First-principles data

Crystal  Case  Method  Remark  Smallest bond length d(Si–Si) [Å]  Length of the longest silicon–silicon bond [Å]  Length of the Si-Cl bond to the adsorbed species [Å]
clean Si(100)-p(2×2) surface with asymmetric dimers  surface Si atom (bonded to 3 Si, and to Cl of the adsorbate; 0.3 Å below the adsorbate-free surface's top heavy atom) beside reacted HCl (split into Cl (on Si) and H (on Si)), at a coverage of 0.85/nm²  r²SCAN+rVV10  other products may be lower  2.36  2.41  2.08